First-principles data

Ga3B3N5As (space group Cm), +0.8% [100] uniaxial strain
functional: PBEsol
a-axis lattice constant: 13.17 Å
b-axis length: 2.974 Å
cell parameter along the c axis: 7.063 Å
density ρ: 4.784 g cm⁻³
⟨d_NN⟩: 1.643 Å
shortest N–neighbor distance in the first coordination shell: 1.378 Å

Al3GaIn2N6 (space group P3m1)
functional: PBE
a-axis lattice constant: 3.281 Å
cell parameter along the c axis: 16.15 Å
density ρ: 5.120 g cm⁻³
⟨d_NN⟩: 1.949 Å
shortest Ga–neighbor distance in the first coordination shell: 1.945 Å
maximum first-shell Ga–neighbour separation r_max: 1.999 Å

Al4PSb3 (space group Pmm2)
functional: PBEsol
a-axis lattice constant: 4.236 Å
b-axis length: 8.491 Å
cell parameter along the c axis: 5.964 Å
density ρ: 3.902 g cm⁻³
⟨d_NN⟩: 2.526 Å
shortest Sb–neighbor distance in the first coordination shell: 2.638 Å

Ti2GaAl (space group Cmmm), -0.75% uniaxial strain along [010]
functional: PBE
a-axis lattice constant: 5.644 Å
b-axis length: 8.001 Å
cell parameter along the c axis: 2.830 Å
density ρ: 5.000 g cm⁻³
⟨d_NN⟩: 2.822 Å
shortest Al–neighbor distance in the first coordination shell: 2.822 Å

TiZrBa2O6 (space group P4mm), (110) plane strained biaxially by -1%
functional: PBEsol
a-axis lattice constant: 5.721 Å
cell parameter along the c axis: 4.126 Å
density ρ: 6.269 g cm⁻³
⟨d_NN⟩: 2.124 Å
shortest Ti–neighbor distance in the first coordination shell: 1.811 Å
maximum first-shell Ti–neighbour separation r_max: 1.993 Å

YSc2InN4 (space group I-4m2), -1% biaxial strain in the (001) plane
functional: PBE
a-axis lattice constant: 4.632 Å
cell parameter along the c axis: 9.405 Å
density ρ: 5.755 g cm⁻³
⟨d_NN⟩: 2.267 Å
shortest N–neighbor distance in the first coordination shell: 2.228 Å
maximum first-shell N–neighbour separation r_max: 2.474 Å

AlB3N2As2 (space group R3m)
functional: PBEsol
a-axis lattice constant: 3.150 Å
cell parameter along the c axis: 30.63 Å
density ρ: 4.489 g cm⁻³
⟨d_NN⟩: 1.842 Å

Al3PAsSb (space group P3m1), +1% [11-20] uniaxial strain
functional: PBE
a-axis lattice constant: 4.114 Å
cell parameter along the c axis: 10.09 Å
density ρ: 3.442 g cm⁻³
⟨d_NN⟩: 2.473 Å
shortest Sb–neighbor distance in the first coordination shell: 2.604 Å
maximum first-shell Sb–neighbour separation r_max: 2.679 Å